DFT results

harmonic transition-state theory on r2SCAN+rVV10//rev-vdW-DF2 predicts that HCOOH* → HCOO* + H* on acac-precovered Ir(211) (1.6 acac/nm²) (1.82 nm² cell, acac: acetylacetonate) (remark: the same calculation in rev-vdW-DF2 missed its lab check on clean surfaces' barriers; the layer rearranges into a lower form than its reference; the layer has a lower arrangement that the search missed; counts from the reactant's rearranged layer; the top may be too high, as its layer is in a higher form than the reactant's; the search may have missed a lower arrangement of the layer) has a base-10 logarithm of the forward reaction rate constant in s⁻¹ at 200 °C of 10.7, a base-10 logarithm of the forward reaction rate constant in s⁻¹ at 300 °C of 11.1, a base-10 logarithm of the forward reaction rate constant in s⁻¹ at 400 °C of 11.4 and a common logarithm of the rate constant of the back reaction in s⁻¹ per site, at 300 °C and unit coverages of -1.6.

harmonic transition-state theory on rev-vdW-DF2 predicts that Si2Cl6* dissociation into SiCl2SiCl3* and Cl* on Si-terminated TaSi2(10-12) with 6.5 preadsorbed Br atoms per nm² (cell cross-section 1.53 nm^2) (remark: this method missed its lab check on clean surfaces' barriers; the barrier may be too high, as the path starts above the reactants' lowest state; the layer rearranges into a higher form than its reference, and a lower one may exist; DFT didn't follow the whole path; may be too fast, as any rise to the separated fragments isn't counted) has a base-10 logarithm of the forward reaction rate constant in s⁻¹ at 200 °C of -11.8, a base-10 logarithm of the forward reaction rate constant in s⁻¹ at 300 °C of -7.7, a base-10 logarithm of the forward reaction rate constant in s⁻¹ at 400 °C of -4.7 and a log10 γ (reaction probability per gas-phase collision with the surface, no blocking by the layer, 300 °C) of -21.3.

harmonic transition-state theory on optB88-vdW//rev-vdW-DF2 predicts that Al(CH2CHCH2)(N(CH3)2)* decomposition to Al(CH2CHCH2)* and N(CH3)2* on the aluminum-terminated (10-11) surface of Ni2Al3 (remark: the same calculation in rev-vdW-DF2 missed its lab check on barriers) has a base-10 logarithm of the forward reaction rate constant in s⁻¹ at 200 °C of 4.6, a base-10 logarithm of the forward reaction rate constant in s⁻¹ at 300 °C of 6.1, a base-10 logarithm of the forward reaction rate constant in s⁻¹ at 400 °C of 7.2 and a common logarithm of the rate constant of the back reaction in s⁻¹ per site, at 300 °C and unit coverages of 8.0.

harmonic transition-state theory on r2SCAN+rVV10//rev-vdW-DF2 predicts that the reaction ZnCl2* → ZnCl* + Cl* on Ru(0001) precovered with 15.7 Zn per nm² (1.02 nm² cell) (remark: the same calculation in rev-vdW-DF2 missed its lab check on clean surfaces' barriers) has a base-10 logarithm of the forward reaction rate constant in s⁻¹ at 200 °C of 12.0, a base-10 logarithm of the forward reaction rate constant in s⁻¹ at 300 °C of 12.1, a base-10 logarithm of the forward reaction rate constant in s⁻¹ at 400 °C of 12.1, a common logarithm of the rate constant of the back reaction in s⁻¹ per site, at 300 °C and unit coverages of 10.2 and a log₁₀ of the surface reaction probability per collision from the gas phase at 300 °C of 0.0.

harmonic transition-state theory on optB88-vdW//rev-vdW-DF2 predicts that the reaction RuCl4* → RuCl3* + Cl* on Al-terminated RuAl(100) precovered with 5.6 Cl per nm² (cell cross-section 1.07 nm^2) (remark: the same calculation in rev-vdW-DF2 missed its lab check on clean surfaces' barriers; the barrier may be too high, as the path starts above the reactants' lowest state; the layer rearranges into a higher form than its reference, and a lower one may exist; the search may have missed a lower arrangement of the layer; may be too fast, as any rise to the separated fragments isn't counted) has a base-10 logarithm of the forward reaction rate constant in s⁻¹ at 200 °C of 4.6, a base-10 logarithm of the forward reaction rate constant in s⁻¹ at 300 °C of 6.2, a base-10 logarithm of the forward reaction rate constant in s⁻¹ at 400 °C of 7.3 and a log10 γ (reaction probability per gas-phase collision with the surface, no blocking by the layer, 300 °C) of 0.0.

harmonic transition-state theory on optB88-vdW//rev-vdW-DF2 predicts that the reaction Rh(MeCp)* + O* → Rh* + cyclo[C(CH3)(O)CHCHCHCH]* on Rh(100) (remark: the same calculation in rev-vdW-DF2 missed its lab check on barriers; a ligand is bound by another atom than usual; an adsorbate's ring lies on the surface, and has nearly left its metal; the saddle is only one stage's, and another may be higher; DFT didn't follow the whole path) has a log10(kf/s⁻¹) at 200 °C, per site at unit coverages of -6.0, a log10(kf/s⁻¹) at 300 °C, per site at unit coverages of -2.7 and a log10(kf/s⁻¹) at 400 °C, per site at unit coverages of -0.4.

harmonic transition-state theory on r2SCAN+rVV10//rev-vdW-DF2 predicts that Al(C2H5)I2(ads) → Al(C2H5)I(ads) + I(ads) on Al/Cu-terminated η2-CuAl(001) in the b < c < a axis setting (remark: the same calculation in rev-vdW-DF2 missed its lab check on barriers) has a base-10 logarithm of the forward reaction rate constant in s⁻¹ at 200 °C of 8.7, a base-10 logarithm of the forward reaction rate constant in s⁻¹ at 300 °C of 9.4, a base-10 logarithm of the forward reaction rate constant in s⁻¹ at 400 °C of 9.8, a common logarithm of the rate constant of the back reaction in s⁻¹ per site, at 300 °C and unit coverages of 10.9 and a log₁₀ of the surface reaction probability per collision from the gas phase at 300 °C of 0.0.

harmonic transition-state theory on optB88-vdW//rev-vdW-DF2 predicts that the reaction Hf(NH2)Br2* → Hf(NH2)Br* + Br* on Hf/N-terminated HfN(100) (remark: the same calculation in rev-vdW-DF2 missed its lab check on barriers) has a base-10 logarithm of the forward reaction rate constant in s⁻¹ at 200 °C of 10.7, a base-10 logarithm of the forward reaction rate constant in s⁻¹ at 300 °C of 11.0, a base-10 logarithm of the forward reaction rate constant in s⁻¹ at 400 °C of 11.2 and a common logarithm of the rate constant of the back reaction in s⁻¹ per site, at 300 °C and unit coverages of 9.6.

harmonic transition-state theory on r2SCAN+rVV10//rev-vdW-DF2 gives the surface step Mo(acac)3* → Mo(acac)2* + acac* on a slab of Mo(110) carrying 3.4 preadsorbed C2H5 per nm² (1.75 nm² cell, acac: acetylacetonate) (remark: the same calculation in rev-vdW-DF2 missed its lab check on clean surfaces' barriers; may be too fast, as any rise to the separated fragments isn't counted) a base-10 logarithm of the forward reaction rate constant in s⁻¹ at 200 °C of 10.8, a base-10 logarithm of the forward reaction rate constant in s⁻¹ at 300 °C of 11.5, a base-10 logarithm of the forward reaction rate constant in s⁻¹ at 400 °C of 12.0 and a log10 γ (reaction probability per gas-phase collision with the surface, no blocking by the layer, 300 °C) of 0.0.

harmonic transition-state theory on r2SCAN+rVV10//rev-vdW-DF2 predicts that the reaction Al(CH3CH(CH2)CH3)3* → Al(CH3CH(CH2)CH3)2* + CH3CH(CH2)CH3* on Al-terminated θ-CuAl2(001) precovered with 1.1 iPr-amd per nm² (1.83 nm² cell, iPr-amd: N,N'-diisopropylacetamidinate) (remark: the same calculation in rev-vdW-DF2 missed its lab check on clean surfaces' barriers; an adsorbed state may be short-lived; the layer rearranges into a higher form than its reference, and a lower one may exist; the barrier may be far too high, as the top wasn't joined to the reactant; no saddle, as the path falls straight to the products; may be too fast, as any rise to the separated fragments isn't counted) has a base-10 logarithm of the forward reaction rate constant in s⁻¹ at 200 °C of 6.8, a base-10 logarithm of the forward reaction rate constant in s⁻¹ at 300 °C of 7.5 and a base-10 logarithm of the forward reaction rate constant in s⁻¹ at 400 °C of 7.9.

harmonic transition-state theory on rev-vdW-DF2 predicts that SiH2I2* dissociation into SiH2I* and I* on Si-terminated Mo3Si(110) with 17.0 preadsorbed O atoms per nm² (cell cross-section 1.35 nm^2) (remark: this method missed its lab check on clean surfaces' barriers; the surface itself rearranges; the layer rearranges into a lower form than its reference; it may split as it lands; the layer has a lower arrangement that the search missed; counts from the reactant's rearranged layer; the top may be too high, as its layer is in a higher form than the reactant's; the search may have missed a lower arrangement of the layer; may include a further rebuilding of the surface; only an estimate, as no saddle converged) has a base-10 logarithm of the forward reaction rate constant in s⁻¹ at 200 °C of -1.3, a base-10 logarithm of the forward reaction rate constant in s⁻¹ at 300 °C of 1.2 and a base-10 logarithm of the forward reaction rate constant in s⁻¹ at 400 °C of 2.9.

harmonic transition-state theory on RPBE//rev-vdW-DF2 predicts that CH3C(O)2CHC(CH3)O* dissociation into CH3C(CH)O* and CH3C(O)O* on Pt(111) has a base-10 logarithm of the forward reaction rate constant in s⁻¹ at 200 °C of 12.2, a base-10 logarithm of the forward reaction rate constant in s⁻¹ at 300 °C of 12.3, a base-10 logarithm of the forward reaction rate constant in s⁻¹ at 400 °C of 12.5 and a common logarithm of the rate constant of the back reaction in s⁻¹ per site, at 300 °C and unit coverages of -5.2.